Calculated properties

Within GGA-PBEsol, Fe4Ir3Ni (C2/m, monoclinic) (remark: not the ground state) is found to have a density of states within about 0.4 eV of the Fermi energy of 1.249 states/eV per atom, a spin polarization near the Fermi level of 11.51 % and a largest atomic spin magnetic moment of 2.155 μ_B.

Within HSE12s, the AlTi2 (10-10) surface (P63/mmc, hexagonal) (7.8 Å thick) is found to have a density of states within about 0.2 eV of the Fermi energy of 0.930 states/eV per atom.

the Mo2N4TiV (11-20) surface (P3m1, trigonal) (4.2 Å thick) was studied in HSEsol+SOC, where its work function Φ equals 3.8 eV.

MgSb2 (Cmce) was studied in GGA-PBEsol, where its ΔE_f equals -0.1 eV/atom.

Cu2Ta3 (I4/mmm, tetragonal) was studied in HSE, where its density of states within about 0.4 eV of the Fermi energy equals 0.425 states/eV per atom.

The (001) surface of PbO2 (Pnma) (8.5 Å film) was studied in HSE (remark: doubtful: the cells may differ in a second way, such as a distortion that only some of them made, so their differences needn't come from the stated change), where its calculated VBM–CBM gap equals 1.3 eV. In the lab, bulk PbO2 (β, P42/mnm) shows an optical gap of 1.7 eV.

CaN2Si2Sr (P21/m, monoclinic) was studied in PET-OMat-S (machine-learned potential), where its Hill-averaged shear modulus G_H equals 42.54 GPa, its Hill-averaged Young's modulus equals 105.0 GPa, its highest Gamma-point phonon wavenumber of the calculated cell equals 908.5 cm⁻¹, its ν_H equals 0.234, its polycrystalline longitudinal sound velocity equals 5.987 km s⁻¹ and its polycrystalline shear wave velocity equals 3.527 km s⁻¹.

Cu_{Ag} (next to 10 Ag and 2 Sn) in Ag8Sn (I4/mmm, tetragonal) (1 out of 24) was studied in LDA, where its density of states within about 0.4 eV of the Fermi energy equals 0.275 states/eV per atom.

The (110) surface of Sn5Te6 (C2/m) (6.2 Å film) was studied in HSE, where its work function Φ equals 4.7 eV.

The (110) surface of TiNiAl2 (P4/mmm) (6.0 Å film) was studied in r²SCAN, where its work function Φ equals 4.4 eV.

Within HSE, Al5Co2Ta (P2/m, monoclinic) is found to have a calculated VBM–CBM gap of 0.0 eV.

Within r²SCAN, AlAs8Ga4In2Sc (Pm, monoclinic) is found to have a calculated VBM–CBM gap of 0.5 eV.